Calculated properties

1. WMnCo2 (P4/mmm): r²SCAN ΔEf 0.00 eV/atom
2. Co₄FeTi (F-43m): r²SCAN cell volume per atom 12.0 Å^3/atom
3. TiWZr (Imma): r²SCAN absorption cross section per unit volume of a small sphere in water from 400 to 700 nm 10 μm²/μm³, absorption cross section per unit volume of a small sphere in water from 700 to 1350 nm 4.6 μm²/μm³
4. BaCa₂Ge₃O₉ (P-1): r²SCAN r2SCAN band gap without spin-orbit coupling 4.03 eV
5. CuF₆Pb (P-1): r2SCAN shifted to the HSE06 gap direct absorption onset at α = 1 μm⁻¹ 2.84 eV, calculated absorption onset energy minus bandgap 0.05 eV, direct absorption onset at α = 10 μm⁻¹ 2.90 eV, optical absorption coefficient for vertical transitions at a wavelength of 589 nm 0.00 per μm, η_max of an ideal 0.5 μm thick solar cell (direct transitions only) 6.5 %
6. BaCaCu₂ (Amm2): r²SCAN unsigned quadrupole coupling constant (QCC) of Ca 2.20 MHz, highest ν_NQR(Ca) 0.460 MHz
7. Nb₂SSe₂ (P2₁/m): HSE calculated Eg 0.00 eV
8. AgCa₂F₈Hg (P-1): HSE largest magnitude of the magnetisation integrated over one Ag-centred atomic sphere 0.63 μB
9. CaRh4B4 (P42/n): r²SCAN reflectivity at 450 nm 49 %, reflectivity at 550 nm 49 %, reflectivity at 633 nm 49 %, reflectivity at 650 nm 49 %
10. Ca₂O₈Se₃ (P-1): r²SCAN hole effective mass at 28 degrees from the crystallographic c direction 4.1 m₀, hole effective mass mh* at 24° from the b* axis 6.7 m₀, effective mass of holes at 18° to the bc-plane normal 32 m₀
11. Mg₃MoN₄ (C2/m): r²SCAN bulk-to-shear modulus ratio 1.83, speed of longitudinal sound waves 7.15 km/s, transverse speed of sound 4.02 km/s, mean acoustic wave velocity 4.48 km/s, TD 579 K, lower limit of lattice thermal conductivity 1.6 W/(m K)
12. KCaBO3 (C2/m): r²SCAN calculated Eg 3.69 eV